With r2SCAN molecular dynamics, we obtain for one impact of a neutral 25 eV H atom on initially bare Si(100), with buckled dimers (p(2×2)), after adding 10.2 Cl per nm² (incident along the normal, aimed at a point 0.1 Å from the highest Si atom, on a line that passes 1.85 Å from Cl 1.0 Å above the top and 0.10 Å from Si at the top, slab at 0 K) (remark: the pseudopotentials make the closest collision's repulsion too low; one trajectory, not a mean) a maximum depth d_max of H below the topmost host atom (negative above it) of -0.67 Å, a distance of closest approach between the projectile and any Cl atom of 1.73 Å, a distance of closest approach between the projectile and any Si atom of 0.70 Å, a largest recoil energy imparted to any one silicon atom of the target of 2.86 eV and a largest recoil energy imparted to any one chlorine atom of the target of 0.28 eV.